First-principles data

gaseous WF4(OH), name: tetrafluoro(hydroxo)tungsten by ωB97M-V//ωB97X-D3(BJ) (remark: a ground state's spin is unsure) → energy change on structural relaxation of the anion after vertical electron attachment -0.58 eV